| Compound | System | Method | Remark | Binding energy E<sub>b</sub> of the germanium 3d5/2 level with respect to the vacuum level of the surface without adsorbates (calibrated to one measured line) [eV] | Ge 3d5/2 binding energy shift relative to the substrate peak [eV] | Ge 3d5/2 initial-state shift vs. the substrate line [eV] | Final-state component of the Ge 3d5/2 CLS (referenced to the substrate line) [eV] |
|---|---|---|---|---|---|---|---|
| bare (100)-oriented germanium surface with asymmetric dimers in a primitive (2×2) pattern | surface Ge atom (bonded to 3 Ge, and to S of the adsorbate; 0.7 Å below the adsorbate-free surface's top heavy atom) beside intact adsorbed MeSH, θ = 0.78 nm⁻² | r2SCAN ΔSCF on r2SCAN+rVV10 geometries | its lab check passed, but had no case like this; a 3p hole stands in for the 3d one | 34.11 | 0.31 | 0.22 | 0.09 |